{"compound": "bare TiN(100)", "system": "isopropanol adsorbed, 1.16 nm² cell", "method": "rev-vdW-DF2//r2SCAN+rVV10", "remark": "not checked against measurements; its electronic state is in doubt", "non-dissociative adsorption energy (negative if bound) [eV]": -0.82}
{"compound": "bare W(110)", "system": "trimethylaluminium adsorbed on a full inhibitor layer of butanethiol (bound by BuSH → C4H9* + S* + ½ H2; 2.7 per nm²), less one molecule per cell,, 1.48 nm² cell", "method": "r2SCAN+rVV10", "remark": "not checked against measurements", "non-dissociative adsorption energy (negative if bound) [eV]": -1.90}
{"compound": "clean (0001) surface of ruthenium", "system": "H2O adsorbed on a full inhibitor layer of hexafluoroacetylacetone (enol) (bound by Hhfac → C5HO2F6* + ½ H2; 2.5 per nm²), 1.57 nm² surface unit cell", "method": "optB88-vdW//r2SCAN+rVV10", "remark": "r2SCAN+rVV10 missed its lab check on layers' densities and losses; includes a rearrangement of the surface", "non-dissociative adsorption energy (negative if bound) [eV]": -0.77}
{"compound": "hydroxylated SiO2(101) in the α-cristobalite phase with 4.9 single (Q³) silanol sites per nm²", "system": "(dimethylamino)trimethylsilane adsorbed, 1.63 nm² surface unit cell", "method": "ωB97M-V//r2SCAN+rVV10", "remark": "not checked against measurements", "non-dissociative adsorption energy (negative if bound) [eV]": -0.98}
{"compound": "amorphous TiO2 with 4.1 OH per nm²", "system": "bis(ethylcyclopentadienyl)ruthenium adsorbed, 1.46 nm² cell", "method": "rev-vdW-DF2//r2SCAN+rVV10", "remark": "not checked against measurements; one patch of a glass that a learned potential made", "non-dissociative adsorption energy (negative if bound) [eV]": -1.10}
{"compound": "clean (111) surface of copper", "system": "H2O adsorbed on a full inhibitor layer of methanesulfonic acid (bound by MeSO3H → CH3SO3* + ½ H2; 5.4 per nm²), 1.48 nm² surface unit cell", "method": "optB88-vdW//r2SCAN+rVV10", "remark": "r2SCAN+rVV10 missed its lab check on layers' densities and losses; includes a rearrangement of the surface", "non-dissociative adsorption energy (negative if bound) [eV]": -0.36}
{"compound": "Cu2O(100) with bridging OH at an areal density of 5.6/nm², standing in for copper's native oxide", "system": "TiCl4 adsorbed, 1.43 nm² surface unit cell", "method": "r2SCAN+rVV10", "remark": "not checked against measurements; includes a rearrangement of the surface", "non-dissociative adsorption energy (negative if bound) [eV]": -1.32}
{"compound": "clean C54-TiSi2(001) surface", "system": "MoCl5 adsorbed on a full inhibitor layer of pyridine (bound by pyridine → C5H4N* + H*; 3.8 per nm²), less one molecule per cell,, 1.57 nm² surface unit cell", "method": "r2SCAN+rVV10", "remark": "not checked against measurements; includes a rearrangement of the surface; the slab has a lower form", "non-dissociative adsorption energy (negative if bound) [eV]": -4.21}
{"compound": "clean (110) surface of molybdenum", "system": "Mo(CO)6 adsorbed on a full inhibitor layer of aniline (bound by aniline → C6H6N* + ½ H2; 2.6 per nm²), less one molecule per cell,, 1.54 nm² surface unit cell", "method": "r2SCAN+rVV10", "remark": "not checked against measurements", "non-dissociative adsorption energy (negative if bound) [eV]": -0.65}
{"compound": "amorphous Al2O3 surface with an OH density of 7.2 nm⁻²", "system": "MoO2Cl2 adsorbed on a full inhibitor layer of chlorotrimethylsilane (bound by SiMe3Cl + H* → SiC3H9* + HCl; 2.7 per nm²), less one molecule per cell,, 1.11 nm² surface unit cell", "method": "rev-vdW-DF2//r2SCAN+rVV10", "remark": "not checked against measurements; one patch of a glass that a learned potential made; the slab has a lower form", "non-dissociative adsorption energy (negative if bound) [eV]": -0.93}
{"compound": "amorphous HfO2 surface with an OH density of 6.7 nm⁻²", "system": "CF3COOH adsorbed, 1.19 nm² surface unit cell", "method": "HSE06-D3(BJ)//r2SCAN+rVV10", "remark": "not checked against measurements; one patch of a glass that a learned potential made", "non-dissociative adsorption energy (negative if bound) [eV]": -1.09}
{"compound": "hydroxylated monoclinic ZrO2(-111) facet bearing 4.5 bridging OH groups per square nanometer", "system": "butylphosphonic acid adsorbed, 1.33 nm² surface unit cell", "method": "HSE06-D3(BJ)//r2SCAN+rVV10", "remark": "not checked against measurements; includes a rearrangement of the surface", "non-dissociative adsorption energy (negative if bound) [eV]": -2.69}
{"compound": "amorphous Ta2O5 surface with an OH density of 4.7 nm⁻²", "system": "tetrakis(dimethylamido)hafnium adsorbed on a full inhibitor layer of aniline (bound by aniline + OH* → C6H6N* + H2O; 3.9 per nm²), 1.27 nm² surface unit cell", "method": "optB88-vdW//r2SCAN+rVV10", "remark": "not checked against measurements; one patch of a glass that a learned potential made; the slab has a lower form", "non-dissociative adsorption energy (negative if bound) [eV]": -1.00}
{"compound": "amorphous Si3N4 with 4.3 NH2 and 4.3 NH per 100 Å² of surface", "system": "methoxo(methyl)bis(methylcyclopentadienyl)hafnium adsorbed on a full inhibitor layer of acetic acid (bound by AcOH + NH2* → C2H3O2* + NH3; 4.3 per nm²), 1.16 nm² surface unit cell", "method": "HSE06-D3(BJ)//r2SCAN+rVV10", "remark": "not checked against measurements; one patch of a glass that a learned potential made; the slab has a lower form", "non-dissociative adsorption energy (negative if bound) [eV]": -0.87}
{"compound": "bare cubic TaN(100), distorted", "system": "methoxo(methyl)bis(methylcyclopentadienyl)hafnium adsorbed, 1.54 nm² cell", "method": "optB88-vdW//r2SCAN+rVV10", "remark": "not checked against measurements; a structure isn't fully relaxed; its electronic state is in doubt; the ideal slab's distortion is peculiar to this cell", "non-dissociative adsorption energy (negative if bound) [eV]": -2.07}
{"compound": "Si(100)-(2×1):H with one H per dimer atom", "system": "SiH2I2 adsorbed, 1.18 nm² surface unit cell", "method": "ωB97M-V//r2SCAN+rVV10", "remark": "not checked against measurements", "non-dissociative adsorption energy (negative if bound) [eV]": -0.50}